amorphous InGaZnO4 of low density (5.53 g/cm³), 24 In atoms, defect-free, quenched sample 1 | HSE06 on r²SCAN geometries (remark: such values missed their lab check, which had only other elements; a learned potential made the glass) | average absolute nuclear quadrupole coupling constant C_Q of ¹¹⁵In across all sites: 216 MHz | average absolute ¹¹⁵In NQCC (C_Q) across the 11 sites bonded to 5 O atoms: 239 MHz | average absolute ¹¹⁵In NQCC (C_Q) across the 13 sites bonded to 6 O atoms: 197 MHz